Simulation summary

clean (110) surface of molybdenum, reaction MoO2Cl2 → MoO2Cl* + Cl* at a full inhibitor layer of trimethoxy(phenyl)silane (bound by SiPh(OMe)3 → SiC9H13O3* + ½ H2; 1.3 per nm²), 1.54 nm² periodic slab model by optB88-vdW//r2SCAN+rVV10 (remark: not checked against measurements; an unconfirmed saddle) -> transition-state energy relative to the separated reactants -4.12 eV, transition-state energy relative to the adsorbed state 0.22 eV
monoclinic HfO2 (P21/c), interstitial O, charge -1, spin 1/2, about C1 symmetry, nucleus: Hf with 7 O at 2.05 to 2.25 Å, 3.17 Å from the atom with the most spin by DD-PBE0 on HSE06 geometries (remark: this charge is never the stable one; the isotropic part lacks core polarization) -> Hf-177 isotropic HFCC -10.3 MHz, dipolar ¹⁷⁷Hf hyperfine coupling constant T (A∥ = a_iso + 2T) -0.37 MHz
Mo substituting for Ru in amorphous Ru70Ta30, mean across local environments, one per site by PBEsol on r2SCAN geometries (remark: not checked against measurements; a learned potential made the glass; sites were chosen for an easy hop of the host's atom) -> migration barrier into a neighboring Ru vacancy 0.30 eV
aqueous-phase scission of the zirconium–oxygen bond in Zr(OH)3-OZr(OH)3 (a molecular model for ZrO2) by the OH⁻ ion, 3 extra explicit H2O, [etchant] = 1 M, hydrolysis pathway by r2SCAN-D4/SMD//B3LYP-D4 (remark: this method missed its lab check; includes the metal's uptake of water; the metal may hold too few waters; forms with a further bridge, which can be much lower, were left out) -> reactant-complex free energy at 25 °C, referenced to the free reactants -86.2 kJ/mol, relative Gibbs free energy of the Zr–O cleavage TS at 25 °C (separated reactants = 0) -45.8 kJ/mol, Gibbs free energy of the product complex relative to the separated reactants at 25 °C -69.2 kJ/mol
loss of one F atom from adsorbed CF2O to the Ir(111) surface, leaving CFO* and F* by rev-vdW-DF2 (remark: not checked against measurements) -> ΔE_rxn (species adsorbed separately) -0.56 eV
bare Ru(0001), reaction Hf(NMe2)4 → C8H23HfN4* + H* (by C-H scission; Hf(NMe2)4 = tetrakis(dimethylamido)hafnium) at a full inhibitor layer of aniline (bound by aniline → C6H6N* + ½ H2; 1.9 per nm²), less one molecule per cell,, 1.57 nm² cell by rev-vdW-DF2//r2SCAN+rVV10 (remark: not checked against measurements) -> transition-state energy relative to the separated reactants -1.86 eV, transition-state energy relative to the adsorbed state 0.46 eV, transition-state energy difference between the inhibited and uninhibited surfaces (inhibited − uninhibited, each at its best site) 0.98 eV, reaction energy with the products still adsorbed, referenced to the separated reactants -2.87 eV
borophosphosilicate glass with three B and two P to 14 Si (modelled as Si28B6P4O75), reaction P=O + NH3 → P(NH2)-OH of one molecule with one P=O bond, at one 1.45 Å bond picked as typical, with the attacked P bonded to O at 1.45, O at 1.57, O at 1.57 and O at 1.60 Å, and the double bond's O to 1 P by r2SCAN on r2SCAN+rVV10 geometries (remark: not checked against measurements; the glass is a bond-switching model; other bonds change too) -> E(pre-reaction complex) − E(empty glass) − E(free molecule) 0.52 eV
gaseous GaBr3(OMe2), name: tribromo(dimethyl ether)gallium by B2GP-PLYP-D3(BJ)//ωB97X-D3(BJ) (remark: not checked against measurements) -> VIE 10.16 eV, adiabatic ionization energy (AIE) 9.38 eV, adiabatic electron affinity (anion is a weakly bound complex of fragments) 1.18 eV, VDE (fragmented anion, loosely held together) 3.30 eV
gaseous MoCpCl⁺, quartet, cation of: chloro(cyclopentadienyl)molybdenum by ωB97X-D3(BJ) -> zero-point vibrational energy 2.364 eV
cobalt aluminide (#221), freestanding nanowire (growth direction [111], diameter 1.26 nm), Al27Co27 per period, 54 atoms in total by RPBE on rescaled PBEsol geometries (remark: not checked against measurements) -> E − E_bulk per atom at 0 K 0.512 eV atom⁻¹, energy relative to bulk, normalised to the nominal surface area (T = 0 K) 2.22 J/m²
gas-phase reaction Ta(OEt)5 + H2O → Ta(OH)(OEt)4 + EtOH by r2SCAN-D4//PBE0-D3(BJ) (remark: not checked against measurements) -> reaction enthalpy ΔHr at T = 298 K 10.7 kJ/mol
the gas-phase abstraction Ru(CH2CHCHCH2)(PhEt) + OH → Ru(cyclo[C(CH2CH2)CHCHCHCHCH])(CH2CHCHCH2) + H2O, PhEt: ethylbenzene by PBE0-D3(BJ)//ωB97X-D3(BJ) (remark: the same calculation in ωB97M-V missed its lab check on transition metals' reaction enthalpies) -> enthalpy change of the reaction at 298 K -70.0 kJ/mol
amorphous In-Ga-Zn oxide (In:Ga:Zn = 3:1:1), In atom (bonded to 5 O; 3.74 Å from the defect) at interstitial H (charge -1; as H on metal; nearest metals Zn at 1.6 Å, Zn at 1.7 Å, In at 2.6 Å, In at 2.7 Å and In at 3.5 Å) by LAK on r2SCAN geometries (remark: such values missed their lab check, which had only other elements; a learned potential made the glass; usually not the lowest form at this charge; includes a lasting rearrangement of the glass) -> C_Q (e²qQ/h) of ¹¹⁵In -271 MHz
a free-standing (001) film of 6 cation layers cut from monoclinic (P21/c) ZrO2, with 2 × (O replaced by 2 F) on each face per 27 Å² cell by HSE06 on r2SCAN+rVV10 geometries (remark: not checked against measurements; the k-mesh can miss a band edge) -> mean ionization potential (IP) of the top and bottom surfaces 10.27 eV, χ (mean of both faces) 4.87 eV, computed bandgap energy (counting any surface states) 5.41 eV
In4AsP3 (P-43m), interstitial Ta, an ordered alloy by r2SCAN+rVV10 with HSE06 band edges (remark: a lower state may be missing; a charge may not be stable) -> highest stable defect charge state 5 e
gallium and tantalum co-doped ZrO2, monoclinic P21/c polymorph, 6.25% and 6.25% of cation sites respectively, zero external stress, random alloy modelled by one Zr28Ga2Ta2O64 SQS by DFT (LDA) -> tr(ε^S)/3 (static, relative) 20.1, smallest eigenvalue of the static εr tensor at zero strain change 16.5, middle principal static relative permittivity at fixed strain 21.0, greatest principal value of the static relative permittivity tensor at zero strain change 22.7
interstitial O in amorphous In-Ga-O with an In/Ga atomic ratio of 2/1, at a site where it rests at charge 0 as a peroxide ion, with O bonded to Ga at 2.02 Å, Ga at 2.02 Å, In at 2.30 Å, and O bonded to In at 2.20 Å, In at 2.21 Å, Fermi level at the conduction band minimum, against ½O2 by DD-PBE0 (remark: a learned potential made the glass; not checked against measurements, and a related check on crystals missed; a single hole may be bound too weakly; one site in one model) -> energy required to form the defect in charge state -1 0.29 eV
IGZO (#10), substitutional rhenium on the gallium site, cation-ordered structure, total magnetic moment 1 μB for q = +3 and 2 μB for q = +2 by DD-r2SCAN + one-dimensional multiphonon theory with HSE06 coupling (remark: from an extrapolated curve; other routes probably dominate; depends on where the coupling is taken; such values missed their lab check badly, and real capture can be far faster) -> σn (direct multiphonon, 300 K, q = +3) 3.5e-21 cm²
unimolecular decomposition of the isolated, weakly bound GaH(NH3)⁻ complex to GaH⁻ and NH3 by ωB97M-V//ωB97X-D3(BJ) (remark: not checked against measurements; the ion is at best metastable; a dipole-bound anion wouldn't show in this basis) -> dissociation energy at 0 K 0.20 eV
Si(nPr)(OMe)3 adsorbed on W(110), with half a layer of O in threefold hollows (2×1), coverage 0.59 per nm², intact by vdW-DF2 -> d_min(O_ads-W_surf) 2.64 Å
gas-to-solid reaction forming one RuAl6(s) from Ru(CO)4(g) and 6 Al(CH3)3(g), with 4 CO(g) and 18 CH3(g) as by-products by ωB97M-V with measured sublimation enthalpies and rev-vdW-DF2's formation energy of the solid (remark: this method missed its lab check) -> ΔH(298 K) of reaction 29.79 eV
bare Cu(111) versus methylated amorphous SiO2 (a model of SiOCH), with 2.8 Si-CH3 and 1.4 OH per nm², initial uptake of HfCl4 after the inhibitor acetic acid (100 Pa; a full layer wherever it stays), precursor at 10 Pa by transition-state theory on optB88-vdW//r2SCAN+rVV10 (no better than guessing on published processes) (remark: r2SCAN+rVV10 missed its lab check on sticking probabilities; first steps on ideal surfaces, not a film's selectivity; one patch of a glass that a learned potential made; the limits are for a further step that takes 1 s or no time; the slab may have a lower form; this approach missed its lab check on selectivity; uptake on Cu(111) is rough) -> lower bound on the uptake rate on Cu(111) relative to that on SiOCH at 150 °C, as log10 0.0, lower bound on the uptake rate on Cu(111) relative to that on SiOCH at 350 °C, as log10 3.1, upper limit of log10 of the uptake rate on Cu(111) over that on SiOCH at 150 °C 5.2, upper limit of log10 of the uptake rate on Cu(111) over that on SiOCH at 350 °C 4.8
gas-phase reaction P(SiMe3)Cl2 → PCl2 + SiMe3 by PBE0-D3(BJ) -> r(P-Si), leaving ligand, reactant geometry 2.297 Å, cumulative Wiberg-Mayer bond order of the leaving ligand to the remaining fragment 0.87, relaxed force constant of the dissociating bond 164 N/m, Bader charge of the leaving ligand in the reactant 0.66 e, vertical bond dissociation energy, electronic energy only 283 kJ/mol
a-Si3N4 with an areal density of 4.3 per nm² for NH2 and 4.3 per nm² for NH, reaction Mo(CO)6 → Mo(CO)5* + CO at a full inhibitor layer of 1,2,4-triazole (bound by triazole + NH2* → C2H2N3* + NH3; 3.4 per nm²), in-plane cell area 1.16 nm², pressure of the gas 10 Pa by transition-state theory on rev-vdW-DF2//r2SCAN+rVV10 (remark: not checked against measurements; its edge-sharing tetrahedra may be unusually reactive; one patch of a glass that a learned potential made; the slab has a lower form; with estimated vibrations) -> log10 of the rate constant from the adsorbed state in s⁻¹ at 250 °C -5.5
pristine copper (111) substrate, F atom (in F3S, which has no bond to the surface; bonded to S; one of 3 alike) of reacted SF6 (split into F3S (with no bond to the surface) and 3 × F (on Cu)), adsorbed at a surface density of 1.14 × 10¹⁴ per cm² by RPBE ΔSCF on r2SCAN+rVV10 geometries (remark: its lab check passed, but had no case like this; other products may be lower; a charge-transfer final state, so the main line may lie higher) -> F 1s BE (vs. EF, one-point calibration to experiment) 687.33 eV
a-In–Ga–Zn–O with cation ratio In:Ga:Zn = 4:2:3, Ga atom (bonded to 4 O; 3.74 Å from the defect) at an O vacancy (charge +2; the missing O was bonded to 1 In, 1 Ga and 1 Zn; nearest metals Zn at 2.0 Å, Ga at 2.5 Å, In at 2.5 Å, Zn at 3.2 Å and Ga at 3.6 Å) by DFT-r2SCAN (remark: such values missed their lab check; a learned potential made the glass) -> NQCC C_Q for Ga-71 -11.0 MHz, electric field gradient asymmetry parameter 0.66
3C-SiC (F-43m) containing 1.8×10²¹ cm⁻³ of substitutional Bi_Si (3.7% of the Si sublattice), periodically doped with neutral impurities, r2SCAN cell parameters from before doping, excluding SOC by DFT-r2SCAN (remark: not checked against measurements) -> band velocity at EF normalised to the undoped value after correction for band folding by the dopant array 0.96, unfolded-band spectral weight at kF 95 %, relative Bi weight in the band's Fermi-surface states 6.4 %, replaced-atom character of the undoped band at the Fermi surface 2.6 %
N at the coincidence interface of Mo(110) with β-Si3N4(0001), substituting for Mo 0.8 Å from the interface plane, one solute atom per 1.05 nm², matched at 15:2 surface cells, rotated by 19.5°, Si3N4 strained by 3.6% and 1.5% by DFT-r2SCAN (remark: not checked against measurements; an idealized interface, with no sites tried inside the Si3N4; the solute relaxes over 1 Å off that site) -> energy change on moving the solute from an interstitial site in bulk Mo to the segregation site -0.87 eV
polar orthorhombic Hf0.5Zr0.5O2 (space group 29) with cation-site Sr at 3.12% and compensating O vacancies on 1.56% of the O sublattice, film orientation (111), +2% biaxial strain, Zr16Hf15SrO63 simulation cell, one quasi-random structure by r2SCAN+rVV10 -> average effective coordination number of O 3.3, average bond length of O 2.146 Å
reaction of [Si(C2H4NO2)(OH)4]⁻ with C2H5NO2 in water to give [Si(C2H4NO2)2(OH)3]⁻ and H2O, ligand, in any protonation state: glycinate by ωB97M-V/SMD//B3LYP-D4 with 12 explicit outer waters plus a DLPNO-CCSD(T) correction found without them (remark: not checked against measurements, and ωB97M-V/SMD's mean absolute error on binding constants is 1.8 log units) -> log K at 25 °C -4.7
ferroelectric orthorhombic (Pca2_1) HfO2 with 1.56% uncompensated oxygen vacancies (per O site), (111) film at 0% biaxial strain, Hf32O63 cell, uniform polarization reversal with the polar and spacer layers swapping roles by DFT-PBEsol (remark: the same calculation in r2SCAN+rVV10 missed its lab check; another path to the same state is lower; real films switch at far lower fields) -> intrinsic coercive field for forward switching, from the steepest slope of the energy path 16.8 MV/cm, homogeneous-switching coercive field from the path's steepest slope, backward 14.8 MV/cm
CF2CCHC(CF2)O adsorbed on the Al-terminated θ-CuAl2(001) surface by rev-vdW-DF2 (remark: this method missed its lab check; some starts fell apart, so it may be short-lived) -> E_form using H2O, CH4, HF and H2 gases as references 7.35 eV